Compound	Symmetry	System	Method	Remark	Result
AlYLa2O6	No. 14	-	MACE-MPA-0 (machine-learned potential)	-	S-wave velocity of the polycrystalline material 3.394 km s⁻¹; θD from elastic constants 477.0 K
ZrAl2PbO6	No. 164	-	HSEsol	-	calculated energy band gap 1.88 eV
TaW5	C2/m	(110) surface, 6.0 Å film	r²SCAN	-	workfunction 4.17 eV
Y5TeSe5	No. 12	(010) slab, 8.6 Å thick film	LDA	-	N(E) within ~0.2 eV of EF 0.379 states/eV per atom
Al2NP	No. 31	neutral H interstitial, 32 atoms per supercell, pure elements as reference	HSE06	doubtful: it includes the strain energy of another functional's geometry	E_form 0.70 eV
ordered YAs0.75Sb0.25	No. 65	neutral vacancy on the As sublattice (site 1 of 2), calculated in a cell of 32 atoms	PBEsol	-	N(E) within ~0.4 eV of EF 0.219 states/eV per atom
MnCl2Br2	No. 2	Mn-site Nb, 1 out of 6	r2SCAN+rVV10	-	net magnetic moment of the simulation cell (spin only) 16 μB; largest single-site spin moment (m_max) 3.809 μB
ordered SnS1.2Se0.8	No. 12	isolated sheet, 1 layer thick	r2SCAN+D3(BJ)	-	ionization energy 6.49 eV
WSeTe	-	W-site Ga in a sheet, 6.25% Ga doping	r²SCAN	doubtful	workfunction 4.92 eV
Au2GeBi2	P-1	(010) surface, 12.0 Å film	LDA	doubtful: it includes the strain energy of another functional's geometry	surface energy 0.85 J/m²
Zr3Mg	No. 166	(11-20) slab, 12.7 Å thick film	r²SCAN	-	N(E) within ~0.2 eV of EF 1.106 states/eV per atom
PdLaMgSi2	No. 119	-	r²SCAN	-	formation energy per atom -0.80 eV per atom